DFT results

| Crystal | Case | Method | Remark | log10 k at 100 °C (high-pressure limit, k in cm³ molecule⁻¹ s⁻¹) | log10 k at 200 °C (high-pressure limit, k in cm³ molecule⁻¹ s⁻¹) | log10 k at 300 °C (high-pressure limit, k in cm³ molecule⁻¹ s⁻¹) | log10 k at 400 °C (high-pressure limit, k in cm³ molecule⁻¹ s⁻¹) |
|---|---|---|---|---|---|---|---|
| the gas-phase reaction HfCl4 + Si(OH)(OSiH3)3 → Hf(OH)Cl3 + SiCl(OSiH3)3 | second reactant: a molecular model of a lone silanol; surface modeled: silica | transition-state theory with Eckart tunneling on PW6B95-D3(BJ)//ωB97X-D3(BJ) | not checked against measurements; another of the model's groups binds in the highest saddle, which may lie too low; overstated, as the saddle lies below the reactants | -18.3 | -18.1 | -17.9 | -17.7 |